DFT results

Zn3N2 [Ia-3, cubic]
functional: DFT (r2SCAN)
vibrational free energy at 50 K: 52 meV per atom
vibrational free energy at 100 K: 50 meV per atom
vibrational free energy at 200 K: 37 meV per atom
vibrational free energy at 298 K: 15 meV per atom
vibrational free energy at 600 K: -91 meV per atom
vibrational free energy at 1000 K: -287 meV per atom

PtBiSbO6 [P-31c, trigonal]
functional: DFT (r2SCAN)
vibrational free energy at 50 K: 66 meV per atom
vibrational free energy at 100 K: 64 meV per atom
vibrational free energy at 200 K: 54 meV per atom
vibrational free energy at 298 K: 36 meV per atom
vibrational free energy at 600 K: -53 meV per atom
vibrational free energy at 1000 K: -227 meV per atom

FeMoGe [F-43m, cubic]
functional: DFT (r2SCAN)
vibrational free energy at 50 K: 43 meV per atom
vibrational free energy at 100 K: 41 meV per atom
vibrational free energy at 200 K: 30 meV per atom
vibrational free energy at 298 K: 8 meV per atom
vibrational free energy at 600 K: -99 meV per atom
vibrational free energy at 1000 K: -299 meV per atom

ZnK2SiSe4 [Fddd, orthorhombic]
functional: r²SCAN+rVV10
vibrational free energy at 50 K: 27 meV per atom
vibrational free energy at 100 K: 21 meV per atom
vibrational free energy at 200 K: -5 meV per atom
vibrational free energy at 298 K: -41 meV per atom
vibrational free energy at 600 K: -195 meV per atom
vibrational free energy at 1000 K: -459 meV per atom

Sc2Se3 [C2/c]
functional: DFT (r2SCAN)
vibrational free energy at 50 K: 29 meV per atom
vibrational free energy at 100 K: 26 meV per atom
vibrational free energy at 200 K: 6 meV per atom
vibrational free energy at 298 K: -24 meV per atom
vibrational free energy at 600 K: -161 meV per atom
vibrational free energy at 1000 K: -402 meV per atom

RuNa2O3 [C2/c, monoclinic]
functional: DFT (r2SCAN)
vibrational free energy at 50 K: 62 meV per atom
vibrational free energy at 100 K: 61 meV per atom
vibrational free energy at 200 K: 53 meV per atom
vibrational free energy at 298 K: 38 meV per atom
vibrational free energy at 600 K: -47 meV per atom
vibrational free energy at 1000 K: -216 meV per atom

TiLaGe3 [P63/mmc, hexagonal]
functional: DFT (r2SCAN)
vibrational free energy at 50 K: 30 meV per atom
vibrational free energy at 100 K: 27 meV per atom
vibrational free energy at 200 K: 8 meV per atom
vibrational free energy at 298 K: -22 meV per atom
vibrational free energy at 600 K: -155 meV per atom
vibrational free energy at 1000 K: -392 meV per atom

PbO2 [I41/amd, tetragonal]
functional: DFT (r2SCAN)
vibrational free energy at 50 K: 54 meV per atom
vibrational free energy at 100 K: 51 meV per atom
vibrational free energy at 200 K: 37 meV per atom
vibrational free energy at 298 K: 14 meV per atom
vibrational free energy at 600 K: -93 meV per atom
vibrational free energy at 1000 K: -292 meV per atom

HgCoS4C4N4 [I-4, tetragonal]
functional: DFT (r2SCAN)
vibrational free energy at 50 K: 85 meV per atom
vibrational free energy at 100 K: 81 meV per atom
vibrational free energy at 200 K: 65 meV per atom
vibrational free energy at 298 K: 40 meV per atom
vibrational free energy at 600 K: -69 meV per atom
vibrational free energy at 1000 K: -266 meV per atom

Cu4FeGe2S7 [C2]
functional: DFT (r2SCAN)
vibrational free energy at 50 K: 39 meV per atom
vibrational free energy at 100 K: 36 meV per atom
vibrational free energy at 200 K: 19 meV per atom
vibrational free energy at 298 K: -7 meV per atom
vibrational free energy at 600 K: -129 meV per atom
vibrational free energy at 1000 K: -349 meV per atom

Ba3Te4O11 [P-1, triclinic]
functional: DFT (r2SCAN)
vibrational free energy at 50 K: 53 meV per atom
vibrational free energy at 100 K: 49 meV per atom
vibrational free energy at 200 K: 33 meV per atom
vibrational free energy at 298 K: 8 meV per atom
vibrational free energy at 600 K: -107 meV per atom
vibrational free energy at 1000 K: -317 meV per atom

Ba2CuZnO2Se2 [P3m1]
functional: DFT (r2SCAN)
vibrational free energy at 50 K: 32 meV per atom
vibrational free energy at 100 K: 27 meV per atom
vibrational free energy at 200 K: 5 meV per atom
vibrational free energy at 298 K: -27 meV per atom
vibrational free energy at 600 K: -169 meV per atom
vibrational free energy at 1000 K: -415 meV per atom